compound & symmetry & case & theory & remark & result \\
\hline
yttrium zinc germanide (Y$_2$ZnGe) & C2/m, no. 12 & - & GGA-PBEsol & - & mean density of states in a window of roughly ±0.4 eV centred on E$_F$ 0.538 states/eV per atom \\
CoAl3 & P-3m1 & neutral Co vacancy, 36-atom cell & r²SCAN & - & mean density of states in a window of roughly ±0.4 eV centred on E$_F$ 0.471 states/eV per atom; spin polarization around the Fermi energy -24.32 %; total spin magnetic moment of the cell 6.929 μB; maximum spin magnetic moment on a single atom 1.024 μB \\
titanium niobium germanide (TiNb$_2$Ge$_6$) & C222, no. 21 & - & optB88-vdW & - & mean density of states in a window of roughly ±0.4 eV centred on E$_F$ 0.336 states/eV per atom \\
Y-Rh-Ga compound YRh$_4$Ga$_6$ & P$\bar{6}$m2, no. 187 & Pt substituting for Rh (9-fold site), site fraction 1/12 & GGA-PBEsol & - & mean density of states in a window of roughly ±0.4 eV centred on E$_F$ 0.387 states/eV per atom \\
Nb$_2$S$_7$TeW$_2$ & P3m1, no. 156 & - & rev-vdW-DF2 & - & mean density of states in a window of roughly ±0.4 eV centred on E$_F$ 0.435 states/eV per atom \\
Y-Ni-Ga compound YNi$_4$Ga$_6$ & P$\bar{6}$m2, no. 187 & neutral Ni monovacancy (9-fold site), periodic cell with 33 atoms & r²SCAN+rVV10 & - & mean density of states in a window of roughly ±0.4 eV centred on E$_F$ 0.359 states/eV per atom \\
Sr-Ag-In compound SrAgIn$_2$ & Cmcm, no. 63 & neutral In-on-Sr antisite, periodic cell with 32 atoms & HSE & - & mean density of states in a window of roughly ±0.4 eV centred on E$_F$ 0.331 states/eV per atom \\
Au-Ag-In compound AuAg$_2$In & I$\bar{4}$m2, no. 119 & Cd substituting for In, site fraction 1/8 & r²SCAN & - & mean density of states in a window of roughly ±0.4 eV centred on E$_F$ 0.300 states/eV per atom \\
La-Pt-Pd compound La$_4$PtPd$_3$ & Pmm2, no. 25 & neutral Pd-on-Pt antisite, periodic cell with 32 atoms & SOGGA11 & - & mean density of states in a window of roughly ±0.4 eV centred on E$_F$ 0.775 states/eV per atom \\
Nb-Mo-Co compound NbMoCo$_4$ & R$\bar{3}$m, no. 166 & neutral Co monovacancy (site 1 of 3), periodic cell with 36 atoms & GGA-PBEsol & - & mean density of states in a window of roughly ±0.4 eV centred on E$_F$ 1.460 states/eV per atom; spin polarization around the Fermi energy -3.46 %; maximum spin magnetic moment on a single atom 0.632 μB \\
niobium telluride (Nb$_5$Te$_4$) & I4/m, no. 87 & I substituting for Te, site fraction 1/12 & HSE12 & doubtful: the average over energy may be far from the value at the Fermi level itself, and can even change the other way & mean density of states in a window of roughly ±0.4 eV centred on E$_F$ 0.215 states/eV per atom \\
zirconium gallium nitride (Zr$_2$GaN) & R$\bar{3}$m, no. 166 & - & GGA-PBEsol & - & mean density of states in a window of roughly ±0.4 eV centred on E$_F$ 0.378 states/eV per atom; arithmetic mean of the Voigt and Reuss shear moduli 83.18 GPa; isotropic Young's modulus in the Voigt–Reuss–Hill (VRH) scheme 211.4 GPa; elastic stiffness constant C$_{11}$ 282.1 GPa; elastic stiffness constant C$_{12}$ 77.63 GPa; elastic stiffness constant C$_{13}$ 107.4 GPa \\
Zr-Pb compound Zr$_5$Pb$_3$ & P6$_3$/mcm, no. 193 & neutral Pb monovacancy, periodic cell with 32 atoms & HSE & - & mean density of states in a window of roughly ±0.4 eV centred on E$_F$ 0.542 states/eV per atom \\
Y-Ru-In compound Y$_2$RuIn$_3$ & P6$_3$/mmc, no. 194 & - & DFT-LDA & - & mean density of states in a window of roughly ±0.4 eV centred on E$_F$ 0.606 states/eV per atom \\
Fe5Co7 & P3m1 & Ru substituting for Fe (site 5 of 5), 6.67% Ru & GGA-PBEsol & doubtful & mean density of states in a window of roughly ±0.4 eV centred on E$_F$ 1.361 states/eV per atom; spin polarization around the Fermi energy -9.03 %; total spin magnetic moment of the cell 39.33 μB; maximum spin magnetic moment on a single atom 2.165 μB \\
NiP$_2$Si & P3m1, no. 156 & Sn substituting for Si, 25% Sn doping & r²SCAN+SOC & - & mean density of states in a window of roughly ±0.4 eV centred on E$_F$ 0.367 states/eV per atom \\
CaRuRhC2 & I-4m2 & - & TPSS & - & mean density of states in a window of roughly ±0.4 eV centred on E$_F$ 0.355 states/eV per atom \\
Au-Cu compound AuCu$_3$ & Pmmm, no. 47 & Li substituting for Au, site fraction 1/8 & BEEF-vdW & - & mean density of states in a window of roughly ±0.4 eV centred on E$_F$ 0.284 states/eV per atom \\
Sc6ZnIn & P4/mmm & neutral Sc vacancy (next to 4 In and 8 Sc), 32-atom cell & r²SCAN & - & mean density of states in a window of roughly ±0.4 eV centred on E$_F$ 1.268 states/eV per atom \\
Zr-Nb-Co compound ZrNbCo$_4$ & F$\bar{4}$3m, no. 216 & Ta substituting for Zr, site fraction 1/4 & r²SCAN & - & mean density of states in a window of roughly ±0.4 eV centred on E$_F$ 1.054 states/eV per atom; spin polarization around the Fermi energy 1.96 %; total spin magnetic moment of the cell 22.2 μB; maximum spin magnetic moment on a single atom 1.569 μB \\
Ge$_5$Si$_3$Sn$_4$ & Cm, no. 8 & Ga substituting for Sn (site 2 of 4), 25% Ga doping & DFT-LDA & - & mean density of states in a window of roughly ±0.4 eV centred on E$_F$ 0.186 states/eV per atom \\
orthorhombic ruthenium diboride & - & - & mTASK & - & mean density of states in a window of roughly ±0.4 eV centred on E$_F$ 0.190 states/eV per atom \\
ω-titanium & - & substitutional Zr (14-fold site), site fraction 1/36 & GGA-PBEsol & - & mean density of states in a window of roughly ±0.4 eV centred on E$_F$ 1.166 states/eV per atom \\
chromium iron gallium carbide (CrFe$_2$GaC) & P4/mmm, no. 123 & - & r²SCAN & - & mean density of states in a window of roughly ±0.4 eV centred on E$_F$ 0.664 states/eV per atom; spin polarization around the Fermi energy -30.28 %; maximum spin magnetic moment on a single atom 2.235 μB \\